First-principles data

Cu<sub>2</sub>ZnSnS<sub>4</sub> (copper zinc tin sulphide) (space group I-4), antisite Cu on the Zn sublattice, under the most favorable growth conditions for the defect
functional: r²SCAN with HSE06 band edges
formation energy ΔE<sub>f</sub> with the Fermi level at the center of the bandgap: 0.19 eV